First-principles data

Within r2SCAN+rVV10//rev-vdW-DF2, CH3 adsorbed on Al/Cu-terminated θ-CuAl2(101) (remark: the same calculation in rev-vdW-DF2 missed its lab check on binding energies) is found to have a Gibbs free energy change on adsorption (harmonic) at 200 °C and 10 Pa of -1.01 eV, a Gibbs free energy change on adsorption (harmonic) at 300 °C and 10 Pa of -0.78 eV and a Gibbs free energy change on adsorption (harmonic) at 400 °C and 10 Pa of -0.56 eV.